La5Tl3 (No. 193); PBE; magnetic moment 0.0 μB/atom
chalcopyrite CuGaTe2; HSE06+D3; magnetic moment 0.0 μB/atom
Li5NpO6 (No. 12); r2SCAN+rVV10; magnetic moment 0.0 μB/atom
CdP2H6I2 (Cmc21); r2SCAN+rVV10; magnetic moment 0.0 μB/atom